When MgZnS2 (space group Pmc21) (at 600 K) is calculated with r2SCAN, the frequency below which heat is carried in 100 nm grains (50%) is 73 cm-1 and the frequency below which heat is carried in 100 nm grains (90%) is 157 cm-1.